Ga2In3N5 [C2/m]
functional: HSE
density: 8.128 g/cm³
mean distance to the nearest neighbour: 2.138 Å
lattice constant a: 9.927 Å
lattice constant b: 4.523 Å
lattice constant c: 7.035 Å
β of the conventional cell: 134.2 °

ZrMoSnS6 [P3m1]
functional: r²SCAN+rVV10
density: 4.349 g/cm³
mean distance to the nearest neighbour: 2.517 Å
lattice constant a: 3.541 Å
lattice constant c: 17.52 Å
mean distance from the Mo site to its 6 nearest neighbours: 2.474 Å

MgGa2Se3Te [P1], P1 site ordering, fraction of unlike pairs = 42%
functional: HSE
density: 4.569 g/cm³
mean distance to the nearest neighbour: 2.474 Å
lattice constant a: 6.923 Å
lattice constant b: 6.942 Å
lattice constant c: 8.318 Å

C6Cl4Te6Ru2 [C2/m], at 2 GPa
functional: r²SCAN+rVV10
density: 4.097 g/cm³
mean distance to the nearest neighbour: 1.999 Å
mean distance from the Te site to its first shell of neighbours: 1.882 Å

Ba2Pd4AuP3 [P-4m2]
functional: r²SCAN
density: 8.211 g/cm³
mean distance to the nearest neighbour: 2.660 Å
lattice constant a: 4.469 Å
lattice constant c: 10.03 Å
mean distance from the P site to its first shell of neighbours: 2.543 Å

WNi2Si3 [R3m]
functional: r²SCAN
density: 7.823 g/cm³
mean distance to the nearest neighbour: 2.323 Å
lattice constant a: 3.744 Å
lattice constant c: 20.22 Å
mean distance from the W site to its 10 nearest neighbours: 2.622 Å

Ge2Sn9C5 [R3m]
functional: r²SCAN
density: 6.470 g/cm³
mean distance to the nearest neighbour: 2.277 Å
lattice constant a: 3.251 Å
lattice constant c: 107.1 Å
mean distance from the Sn site to its first shell of neighbours: 2.668 Å

CsRbHgTe [P4222]
functional: HSE
density: 5.152 g/cm³
mean distance to the nearest neighbour: 3.796 Å
lattice constant a: 8.887 Å
lattice constant c: 8.923 Å

Cu3Sc3SiSe8 [P-4]
functional: HSE
density: 4.355 g/cm³
mean distance to the nearest neighbour: 2.427 Å
lattice constant a: 5.805 Å
lattice constant c: 11.15 Å
mean distance from the Sc site to its 4 nearest neighbours: 2.577 Å

CeMgPO [R-3m]
functional: GGA-PBEsol
density: 4.776 g/cm³
mean distance to the nearest neighbour: 2.381 Å
lattice constant a: 4.061 Å
lattice constant c: 30.87 Å
mean distance from the Mg site to its 4 nearest neighbours: 2.534 Å

oxide argyrodite Li6PO5Br, ε_biax = +1.5% in the (001) plane
functional: HSE
density: 2.676 g/cm³
mean distance to the nearest neighbour: 1.860 Å
shortest distance from Li to its first shell of neighbours: 1.925 Å
longest distance from Li to its first shell of neighbours: 1.981 Å
strain normal to the (001) plane: -1.115 %

In4Sn4BiSb3 [Pm]
functional: r²SCAN
density: 7.008 g/cm³
mean distance to the nearest neighbour: 3.033 Å

RhAl3 [P63/mmc]
functional: r²SCAN
density: 5.036 g/cm³
mean distance to the nearest neighbour: 2.501 Å
lattice constant a: 4.253 Å
lattice constant c: 7.739 Å
mean distance from the Rh site to its 11 nearest neighbours: 2.654 Å

PbCrF6 [R-3m]
functional: r²SCAN
density: 6.077 g/cm³
mean distance to the nearest neighbour: 1.937 Å
lattice constant a: 7.156 Å
lattice constant c: 6.898 Å
mean distance from the Cr site to its 6 nearest neighbours: 1.832 Å

La2SmAg [I4/mmm]
functional: GGA-PBEsol
remark: not the ground state
density: 7.446 g/cm³
mean distance to the nearest neighbour: 3.293 Å
lattice constant a: 5.271 Å
lattice constant c: 17.21 Å
mean distance from the Sm site to its 4 nearest neighbours: 3.175 Å

NbMo [Pm-3m]
functional: GGA-PBEsol
density: 9.618 g/cm³
mean distance to the nearest neighbour: 2.767 Å
lattice constant a: 3.195 Å
mean distance from the Nb site to its 8 nearest neighbours: 2.767 Å

CCl3F3Pb [C2/m]
functional: HSE06+D3
density: 3.106 g/cm³
mean distance to the nearest neighbour: 1.849 Å
lattice constant a: 13.06 Å
lattice constant b: 9.138 Å
lattice constant c: 6.857 Å
β of the conventional cell: 91.16 °

TiIrSi [Pnma]
functional: r²SCAN
density: 10.27 g/cm³
mean distance to the nearest neighbour: 2.481 Å
lattice constant a: 6.258 Å
lattice constant b: 3.851 Å
lattice constant c: 7.199 Å
mean distance from the Ti site to its 15 nearest neighbours: 2.929 Å

Sn2As2Te5 [P-3m1], P-3m1 site ordering, fraction of unlike pairs = 14%
functional: r²SCAN+rVV10
density: 6.316 g/cm³
mean distance to the nearest neighbour: 2.921 Å
lattice constant a: 4.224 Å
lattice constant c: 34.89 Å

HfTiAsSb [P63mc]
functional: r²SCAN
density: 8.336 g/cm³
mean distance to the nearest neighbour: 2.704 Å
lattice constant a: 3.868 Å
lattice constant c: 13.01 Å
mean distance from the Sb site to its 6 nearest neighbours: 2.844 Å

Cs3FeO4 [I4/mmm]
functional: r²SCAN
density: 4.709 g/cm³
mean distance to the nearest neighbour: 2.285 Å
lattice constant a: 6.756 Å
lattice constant c: 8.013 Å
mean distance from the Fe site to its 4 nearest neighbours: 1.787 Å

W2MoRh [R-3m]
functional: r²SCAN
density: 15.20 g/cm³
mean distance to the nearest neighbour: 2.750 Å
lattice constant a: 2.755 Å
lattice constant c: 28.25 Å
mean distance from the Rh site to its 12 nearest neighbours: 2.752 Å

Zr2CoAs2 [P63/mmc]
functional: r²SCAN
density: 7.457 g/cm³
mean distance to the nearest neighbour: 2.561 Å
lattice constant a: 3.995 Å
lattice constant c: 12.61 Å
mean distance from the Co site to its 3 nearest neighbours: 2.307 Å

Ag8Pd [P-3m1]
functional: r²SCAN
density: 10.52 g/cm³
mean distance to the nearest neighbour: 2.867 Å
lattice constant a: 2.892 Å
lattice constant c: 21.12 Å
mean distance from the Pd site to its 12 nearest neighbours: 2.855 Å

Sc3AlN4 [R-3m]
functional: r²SCAN
density: 4.242 g/cm³
mean distance to the nearest neighbour: 2.188 Å

Co2AlIn [P-3m1]
functional: r²SCAN
density: 8.122 g/cm³
mean distance to the nearest neighbour: 2.468 Å
lattice constant a: 4.196 Å
lattice constant c: 10.45 Å
mean distance from the Co site to its 14 nearest neighbours: 2.757 Å

Li2GeS3 [Imm2]
functional: GGA-PBEsol
density: 2.516 g/cm³
mean distance to the nearest neighbour: 2.267 Å
lattice constant a: 3.686 Å
lattice constant b: 11.51 Å
lattice constant c: 5.684 Å
mean distance from the Li site to its 4 nearest neighbours: 2.413 Å

Cu2CdSnSe3Te [Amm2]
functional: r²SCAN
density: 5.773 g/cm³
mean distance to the nearest neighbour: 2.497 Å
lattice constant a: 8.450 Å
lattice constant b: 8.412 Å
lattice constant c: 11.70 Å

Co2Ni3Al3 [P4/mmm]
functional: GGA-PBEsol
density: 6.921 g/cm³
mean distance to the nearest neighbour: 2.421 Å
lattice constant a: 2.806 Å
lattice constant c: 11.42 Å
mean distance from the Ni site to its 14 nearest neighbours: 2.611 Å

SrOs2O6 [P63/mcm]
functional: r²SCAN
density: 7.369 g/cm³
mean distance to the nearest neighbour: 2.022 Å
lattice constant a: 5.311 Å
lattice constant c: 10.41 Å

Fe2Co5Ni3 [C2/m]
functional: GGA-PBEsol
density: 9.173 g/cm³
mean distance to the nearest neighbour: 2.433 Å
lattice constant a: 7.747 Å
lattice constant b: 3.501 Å
lattice constant c: 7.774 Å
β of the conventional cell: 90.63 °

Ca2MgCo2 [Immm]
functional: GGA-PBEsol
density: 3.718 g/cm³
mean distance to the nearest neighbour: 2.644 Å
lattice constant a: 4.402 Å
lattice constant b: 5.047 Å
lattice constant c: 8.939 Å
mean distance from the Co site to its 3 nearest neighbours: 2.499 Å